Q: What does r2SCAN give for Al<sub>4</sub>CuPtY<sub>2</sub> in Amm2 (lattice parameters set to Sc<sub>2</sub>PtCuAl<sub>4</sub> values)?
A: The density of states within about 0.2 eV of the Fermi energy is 0.245 states/eV per atom.